Calculated properties

Task: estimate the rSCAN result for Cs₂AsP₂ [#12] (remark: doubtful: it includes the strain energy of another functional's geometry).
Answer: E_form -0.56 eV atom⁻¹

Q: What does PET-OMat-S (machine-learned potential) give for Rb₂Cu₂HfTe₄ [#12]?
A: The E_form is -0.70 eV atom⁻¹.

Q: What does rVV10 give for a 2D slab of VCl₃ (vanadium(III) chloride) [#162] (1 layer)?
A: The E_form is -1.40 eV atom⁻¹.

Q: What does GGA-PBEsol give for α-germanium nitride?
A: The E_form is -0.16 eV atom⁻¹.
Experiment gives Ge3N4 (phase not stated) a formation enthalpy of -61.9 kJ/mol, or -0.0917 eV/atom (298 K).

Q: What does r2SCAN+SOC give for La₆GeSe₅ [#12] (remark: doubtful: it includes the strain energy of another functional's geometry)?
A: The E_form is -2.10 eV atom⁻¹.

Q: What does vdW-DF give for Rb₂NaIrBr₆ [#164] (remark: doubtful: it includes the strain energy of another functional's geometry)?
A: The E_form is -1.48 eV atom⁻¹.

Q: What does r²SCAN give for ordered Ta₀.₇₅Nb₀.₂₅Mo [#229]?
A: The E_form is -0.18 eV atom⁻¹.

Task: estimate the r²SCAN result for Ca₅Mg [#187].
Answer: E_form 0.04 eV atom⁻¹

Q: What does SevenNet-0 (machine-learned potential) give for SrCo₂Ga₂ [#139]?
A: The E_form is -0.23 eV atom⁻¹.

Q: What does GGA-PBEsol give for VAgAl₂ [#123]?
A: The E_form is -0.16 eV atom⁻¹.

Q: What does SOGGA give for Ba2CuNi3P8 [P-4m2]?
A: The E_form is -0.68 eV atom⁻¹.

Task: estimate the vdW-DF-C09 result for ordered Hg₀.₅Zn₀.₅S₀.₅Se₀.₅ [#8].
Answer: E_form -0.46 eV atom⁻¹

Task: estimate the MACE-MPA-0 (machine-learned potential) result for RhNi₄Al₅ [#123].
Answer: E_form -0.74 eV atom⁻¹

Task: estimate the PET-OMat-S (machine-learned potential) result for Zr₃Au₂Al [#227].
Answer: E_form -0.48 eV atom⁻¹

Task: estimate the optB88-vdW result for Ta₂RuN₃ [#189] (remark: doubtful: it includes the strain energy of another functional's geometry).
Answer: E_form -0.89 eV atom⁻¹

Q: What does LDA give for WRuNi₂ [#119] (remark: doubtful: it includes the strain energy of another functional's geometry)?
A: The E_form is -0.06 eV atom⁻¹.